Computed values

compound; system; method; remark; ZPE correction to the activation energy [eV]; frequency factor at 300 °C [s⁻¹]
upward diffusion of subsurface oxygen at the Ni/Si-terminated (111) facet of NiSi; axes b < a < c, 1.3 O atoms/nm², from its most stable site 2.15 to 4.3 Å deep to that up to 2.15 Å deep; rev-vdW-DF2; "not checked against measurements; a lower minimum on the inner side makes the barrier from there higher; rough, as the saddle is mainly a motion of other atoms; the saddle leads to a state with a displaced host atom"; -0.02; 6.3e+12